Simulation summary

We ran N12 on Ag<sub>2</sub>HgGeSe<sub>4</sub> [Pmn2<sub>1</sub>, No. 31] (+2% biaxial strain in (001), no Poisson relaxation) and found that its energy relative to the unstrained cell is 5.941 meV/atom and its mean in-plane stress, positive in tension is 1.877 GPa.
When RuAl<sub>2</sub> [I4/mmm, No. 139] (-0.75% biaxial strain parallel to (100)) is calculated with DFT-HSE06, the energy relative to the unstrained cell is 1.693 meV/atom and the mean in-plane stress, positive in tension is -2.836 GPa.
When chalcopyrite AgAlS2 [I-42d] (+1.5% shear strain between [110] and [001]) is calculated with DFT-r2SCAN, the energy relative to the unstrained cell is 0.361 meV/atom and the shear stress is 0.358 GPa.
We ran EAM (force field) on hexagonal close-packed Ru (-0.75% [11-20] uniaxial strain) and found that its energy relative to the unstrained cell is 1.124 meV/atom and its uniaxial stress, positive in tension is -3.506 GPa.
We ran SevenNet-l3i5 (machine-learned potential) on MoMnIrGe [F-43m, No. 216] (-1% [001] uniaxial strain) and found that its energy relative to the unstrained cell is 0.120 meV/atom and its uniaxial stress, positive in tension is -0.292 GPa.
When Ag<sub>3</sub>AuCd<sub>2</sub>O<sub>8</sub> [P-1, No. 2] (-1.2% biaxial strain parallel to (010)) is calculated with DFT-PBEsol, the energy relative to the unstrained cell is 2.181 meV/atom and the mean in-plane stress, positive in tension is -2.206 GPa.
When Fe<sub>2</sub>AlB<sub>2</sub> MAB phase (uniaxial ε_[100] = +3.6%, ε<sub>⊥</sub> = 0) is calculated with DFT-r2SCAN (remark: doubtful), the energy relative to the unstrained cell is 15.92 meV/atom.
When Sc4Au3Cu [P4/mmm] (-0.75% biaxial strain in the (001) plane) is calculated with DFT-PBEsol (remark: doubtful), the energy relative to the unstrained cell is 1.126 meV/atom.